At the PBE level, MoRuN2 (Cmc21) shows a density of states within about 0.4 eV of the Fermi level of 0.612 states/eV per atom.
At the PBEsol level, Cd4CuGaO6 (P2/m) (remark: doubtful) shows a density of states within about 0.4 eV of the Fermi level of 0.141 states/eV per atom.
At the WC level, MnS2 (Fd-3m) shows a density of states within about 0.4 eV of the Fermi level of 0.397 states/eV per atom, a spin polarisation near the Fermi level of -9.68 % and a largest spin moment on one atom of 2.675 μB. As measured, MnS2 (pyrite, Pa-3) has an ordered moment of 5 μB (for Mn).
According to PBE+D3(BJ), PtSSe (P-1) has a density of states within about 0.4 eV of the Fermi level of 0.186 states/eV per atom.
According to PBEsol, NbWV2Ge8 (Pmmm) has a density of states within about 0.4 eV of the Fermi level of 0.373 states/eV per atom.
According to PBEsol, Hf2TaNi2Si3 (Cm) has a density of states within about 0.4 eV of the Fermi level of 0.439 states/eV per atom.
At the revTPSS level, TiTaWCo9 (P3m1) (under uniaxial strain of +1.2% in the [0001] direction) shows a density of states within about 0.4 eV of the Fermi level of 0.938 states/eV per atom.
At the PBEsol level, ordered PdNi3Ge3.5Si0.5 (Pm) ((001)-plane biaxial strain: +1%, cell clamped out of plane) shows a density of states within about 0.4 eV of the Fermi level of 0.308 states/eV per atom, an energy relative to the unstrained cell of 2.826 meV/atom and a mean in-plane stress, positive in tension of 3.480 GPa.
At the PBE+rVV10L level, TiMo3Se4Te4 (P3m1) (-2% isotropic strain within the (0001) plane) shows a density of states within about 0.4 eV of the Fermi level of 0.342 states/eV per atom.
According to rev-vdW-DF2, Ti2Si4C5 (R-3m) has a density of states within about 0.4 eV of the Fermi level of 0.240 states/eV per atom.
According to WC, thiospinel Co3S4 (+2% isotropic strain within the (001) plane) has a density of states within about 0.4 eV of the Fermi level of 0.633 states/eV per atom, an energy relative to the unstrained cell of 7.224 meV/atom and a mean in-plane stress, positive in tension of 4.107 GPa.
According to r²SCAN+rVV10, Sn2CuO3 (P4/nmm) has a density of states within about 0.4 eV of the Fermi level of 0.196 states/eV per atom.